Al3 Ir1 in P6_3/mmc, Na3As structure, under uniaxial tensile stress along [10-10]
functional: DFT (r2SCAN)
bond distance r_Ir–Al (bond with the largest elongation, ε_tensile = 0%): 2.793 Å
bond distance r_Ir–Al (bond with the largest elongation, ε_tensile = 1%): 2.834 Å
bond distance r_Ir–Al (bond with the largest elongation, ε_tensile = 2.5%): 2.897 Å
bond distance r_Ir–Al (bond with the largest elongation, ε_tensile = 5%): 3.021 Å
bond distance r_Ir–Al (bond with the largest elongation, ε_tensile = 7.5%): 3.155 Å
bond distance r_Ir–Al (bond with the largest elongation, ε_tensile = 10%): 3.286 Å